Formula; Symmetry; Case; Method; Result
Mg4In3; P63/m; Pb substituting for Mg (next to 9 In and 3 Mg), 1 in 16; PET-MAD-S 1.6 (machine-learned potential); substitutional energy 0.3 eV
monoclinic Cs2ZrCl4Br2; C2/m; Vac_Br^0, 36-atom host supercell; HSE06; "calculated widest DOS gap near the Fermi level E_F 3.723 eV; calculated HOMO-LUMO gap 0.715 eV; cell spin magnetic moment 1 μ_B; maximum site-projected spin moment 0.674 μ_B"